First-principles data

optB88-vdW gives a F-on-B substitution in orthorhombic NiB (space group Cmcm) (substitution level 1/12) a density of states within about 0.4 eV of the Fermi level of 0.370 states/eV per atom. LDA predicts that orthorhombic NiPdMgO4 (space group Imma) has a density of states within about 0.4 eV of the Fermi level of 0.397 states/eV per atom, a spin polarisation near the Fermi level of 29.38 % and a largest spin moment on one atom of 1.372 μB. HSE gives a Rh-on-Ti substitution in C54 TiSi2 (space group Fddd) (substitution level 1/12) a density of states within about 0.4 eV of the Fermi level of 0.243 states/eV per atom. GGA-PBEsol gives a Mn-on-Fe substitution in monoclinic Pt6IrFe (space group C2/m) (substitution level 1/4) a density of states within about 0.4 eV of the Fermi level of 0.975 states/eV per atom, a spin polarisation near the Fermi level of 12.26 %, a net spin moment of the cell of 17.33 μB and a largest spin moment on one atom of 3.423 μB. HSEsol predicts that a neutral vacant N site in orthorhombic Zr3MgN (space group Pmmm) (30 atoms per supercell) has a density of states within about 0.4 eV of the Fermi level of 0.507 states/eV per atom. SOGGA gives neutral interstitial Zn in tetragonal Ga4ZnSr2Ge3 (space group P-4m2) (40 atoms per supercell) a density of states within about 0.4 eV of the Fermi level of 0.331 states/eV per atom. GGA-PBEsol predicts that a Hf-on-Y substitution in trigonal ZnPdY (space group P31m) (substitution level 1/9) has a density of states within about 0.4 eV of the Fermi level of 0.659 states/eV per atom. rev-vdW-DF2 gives orthorhombic ZnPtSc (space group Cmcm) a density of states within about 0.4 eV of the Fermi level of 0.491 states/eV per atom. r²SCAN gives Mn substituting for Cu (next to 6 Co and 6 Cu) in Co3Ag3Cu2 (space group R3m) (25% Mn) a density of states within about 0.4 eV of the Fermi level of 0.554 states/eV per atom, a spin polarisation near the Fermi level of -50.46 %, a net spin moment of the cell of 14.67 μB and a largest spin moment on one atom of 3.581 μB. r²SCAN gives a Fe-on-Ta substitution in trigonal PtTaS2Se2 (space group P3m1) (substitution level 1/4) a density of states within about 0.4 eV of the Fermi level of 0.182 states/eV per atom. GGA-PBEsol gives tetragonal Al4TaTi3 (space group P4/mmm) a density of states within about 0.4 eV of the Fermi level of 0.784 states/eV per atom. GGA-PBEsol gives an Ag-on-Pt substitution (10-fold site) in triclinic Al2Pt8Si (space group P-1) (substitution level 1/24) a density of states within about 0.4 eV of the Fermi level of 0.414 states/eV per atom. LDA gives an As-on-Si substitution (site 1 of 4) in tetragonal Fe3MnSi8 (space group P4/mmm) (12.5% As doping) a density of states within about 0.4 eV of the Fermi level of 0.468 states/eV per atom, a spin polarisation near the Fermi level of 2.94 %, a net spin moment of the cell of 0.164 μB and a largest spin moment on one atom of 0.173 μB. LDA predicts that hexagonal Co3SrGe2 (space group P6/mmm) has a density of states within about 0.4 eV of the Fermi level of 1.035 states/eV per atom. GGA-PBEsol predicts that a neutral Cu vacancy in YPd8Cu4 (space group C2/m) (26-atom cell) has a density of states within about 0.4 eV of the Fermi level of 0.926 states/eV per atom. GGA-PBEsol predicts that Hf6BGe2 (space group P31m) has a density of states within about 0.4 eV of the Fermi level of 0.697 states/eV per atom. r²SCAN-L predicts that tetragonal Ga5AlAuLa (space group P4mm) has a density of states within about 0.4 eV of the Fermi level of 0.289 states/eV per atom. GGA-PBEsol gives a neutral vacant Pd site (site 2 of 5) in tetragonal AlPd12Mg3 (space group P4/mmm) (32 atoms per supercell) a density of states within about 0.4 eV of the Fermi level of 0.796 states/eV per atom. LDA predicts that P substituting for O (6-fold site) in Ca6TaO8 (space group I4/mmm) (1 in 16) has a density of states within about 0.4 eV of the Fermi level of 0.236 states/eV per atom. GGA-PBEsol gives an In-on-Sc substitution in rhombohedral BiSc2Se (space group R-3m) (substitution level 1/14) a density of states within about 0.4 eV of the Fermi level of 0.478 states/eV per atom. r²SCAN gives a neutral O vacancy (site 4 of 4) in WTiIr2O8 (space group Cmm2) (24-atom cell) a density of states within about 0.4 eV of the Fermi level of 0.061 states/eV per atom. optB88-vdW predicts that a neutral vacant Se site (site 7 of 8) in monoclinic MoW2NbSe8 (space group Cm) (24 atoms per supercell) has a density of states within about 0.4 eV of the Fermi level of 0.172 states/eV per atom. r²SCAN predicts that a neutral vacant La site (15-fold site) in orthorhombic AlLa2Si (space group Pmc21) (32 atoms per supercell) has a density of states within about 0.4 eV of the Fermi level of 0.815 states/eV per atom. r²SCAN+rVV10 gives a Mo-on-Ti substitution in Heusler AlCo2Ti (substitution level 1/8) a density of states within about 0.4 eV of the Fermi level of 0.341 states/eV per atom, a spin polarisation near the Fermi level of 88.80 %, a net spin moment of the cell of 10 μB and a largest spin moment on one atom of 0.970 μB. HISS predicts that triclinic ordered Ta1.6Nb0.4C (space group P-1) has a density of states within about 0.4 eV of the Fermi level of 0.212 states/eV per atom. HSE gives a neutral vacant Au site (site 2 of 4) in trigonal Sn4CuAu3 (space group P-3m1) (48 atoms per supercell) a density of states within about 0.4 eV of the Fermi level of 0.314 states/eV per atom. HSE gives Ta6AlGe (space group Pm-3) a density of states within about 0.4 eV of the Fermi level of 0.882 states/eV per atom. mBEEF predicts that a Lu-on-Sc substitution (next to 3 Sb, 2 Sc and 3 Te) in hexagonal Sc10Sb3Te3 (space group P-62m) (substitution level 1/20) has a density of states within about 0.4 eV of the Fermi level of 0.747 states/eV per atom. HSE gives trigonal Ni8CoMn2Fe (space group P-31m) a density of states within about 0.4 eV of the Fermi level of 0.392 states/eV per atom, a spin polarisation near the Fermi level of -44.28 % and a largest spin moment on one atom of 4.031 μB. r²SCAN gives a neutral Sb-on-As antisite in trigonal In3As2Sb (space group P-3m1) (24 atoms per supercell) a density of states within about 0.4 eV of the Fermi level of 0.458 states/eV per atom. GGA-PBEsol gives a Fe-on-Pt substitution (site 5 of 5) in triclinic ordered PtSe1.8Te0.2 (space group P1) (substitution level 1/10) a density of states within about 0.4 eV of the Fermi level of 0.353 states/eV per atom, a net spin moment of the cell of 0.000 μB and a largest spin moment on one atom of 0.000 μB. r²SCAN predicts that a Ta-on-Hf substitution in tetragonal Ni6HfSb (space group P4/mmm) (substitution level 1/4) has a density of states within about 0.4 eV of the Fermi level of 0.557 states/eV per atom.